DFT results

Within WC, Cd4Ir (space group Ccce) is found to have a near-Fermi-level density of states (DOS, window half-width ≈ 0.4 eV) of 0.448 states/eV per atom. Within MS2, SnNi6Sb (space group Fm-3m) ((1,1) superlattice) is found to have a near-Fermi-level density of states (DOS, window half-width ≈ 0.4 eV) of 0.690 states/eV per atom. Mn2WReTa4 (space group Pmm2) was studied in r2SCAN+rVV10, where its near-Fermi-level density of states (DOS, window half-width ≈ 0.4 eV) equals 0.443 states/eV per atom. Within DFT-PBEsol, Ni2Pd2GeSi (space group P4mm) (1 + 1 superlattice) is found to have a near-Fermi-level density of states (DOS, window half-width ≈ 0.4 eV) of 0.465 states/eV per atom. Pt3Ta (space group P-6m2) was studied in DFT (LDA), where its near-Fermi-level density of states (DOS, window half-width ≈ 0.4 eV) equals 0.702 states/eV per atom. Within r2SCAN-L, TiTe (space group P-6m2) is found to have a near-Fermi-level density of states (DOS, window half-width ≈ 0.4 eV) of 0.597 states/eV per atom. Within DFT-r2SCAN, Cu4AuAg (space group Amm2) ((1,1) superlattice) is found to have a near-Fermi-level density of states (DOS, window half-width ≈ 0.4 eV) of 0.268 states/eV per atom. Within DFT-HSE06, Al2AsP (space group P-6m2) ((1,1) superlattice) is found to have a near-Fermi-level density of states (DOS, window half-width ≈ 0.4 eV) of 0.168 states/eV per atom and a highest Γ-point phonon frequency of the simulation cell of 416.0 1/cm. Within DFT-PBEsol, TaNbWAl (space group P4mm) (3 + 3 superlattice) is found to have a near-Fermi-level density of states (DOS, window half-width ≈ 0.4 eV) of 0.666 states/eV per atom. Within DFT-PBEsol, Cu2AgI4 (space group P-42m) is found to have a near-Fermi-level density of states (DOS, window half-width ≈ 0.4 eV) of 0.710 states/eV per atom. Within DFT-HSE06, CaPd2GeSi (space group P4/nmm) is found to have a near-Fermi-level density of states (DOS, window half-width ≈ 0.4 eV) of 0.373 states/eV per atom. Within vdW-DF-cx, orthorhombic iridium monosilicide is found to have a near-Fermi-level density of states (DOS, window half-width ≈ 0.4 eV) of 0.448 states/eV per atom.